First-principles data

At the r2SCAN+D3(BJ)-ATM level, Ba3Lu2O6 in #139 shows an E_f of -3.32 eV atom⁻¹. According to r2SCAN+rVV10, ordered InSe0.5S0.5 in #8 (remark: doubtful: it includes the strain energy of another functional's geometry) has an E_f of -0.68 eV atom⁻¹. At the SevenNet-l3i5 (machine-learned potential) level, B2S2O9 in #5 (remark: doubtful: it includes the strain energy of another functional's geometry) shows an E_f of -1.60 eV atom⁻¹. According to HSE06+D3(BJ), Au2BrI in P42cm (remark: doubtful: it relaxed to a cell whose proportions differ from the given one's by over 8%) has an E_f of -0.21 eV atom⁻¹. At the MS-B86bl level, lutetium monosilicide in #63 shows an E_f of -0.77 eV atom⁻¹. At the MACE-MPA-0 (machine-learned potential) level, TiPtAu in #129 shows an E_f of -0.71 eV atom⁻¹. At the PET-MAD-S 1.6 (machine-learned potential) level, ordered Rb1.5K1.5TeF in #69 shows an E_f of -1.94 eV atom⁻¹. At the DFT-LDA level, RbIrS2 in #164 shows an E_f of -0.93 eV atom⁻¹.